Ba3SrTa2O9 (space group P-3m1, no. 164), ε_biax = +2% in the (11-20) plane, all other strains zero by SevenNet-l3i5 (machine-learned potential) -> energy relative to the unstrained structure 7.625 meV atom⁻¹, average in-plane normal stress (+ tensile, − compressive) 3.663 GPa